r2SCAN meta-GGA gives Sc5Se2 (C2/c, #15) an elastic modulus c44 of 44.1 GPa, an elastic modulus c55 of 51.7 GPa, an elastic modulus c66 of 10.8 GPa, an elastic modulus c15 of 2.9 GPa, an elastic modulus c25 of 4.2 GPa and an elastic modulus c35 of 2.4 GPa.